According to r²SCAN, Mo substituting for Si in Fe5Si3 [P63/mcm] (1 in 12) (remark: doubtful) has an electronic density of states near the Fermi level (within about 0.4 eV) of 0.667 states/eV per atom, a spin polarisation of the electronic states near the Fermi level of -48.84 %, a net spin magnetic moment per cell of 35.74 μB and a largest on-site spin moment of 2.409 μB. At the r²SCAN+SOC level, a neutral Ru-on-Ta antisite in TaRuPtPd [Pmmm] (32-atom cell) shows an electronic density of states near the Fermi level (within about 0.4 eV) of 0.780 states/eV per atom.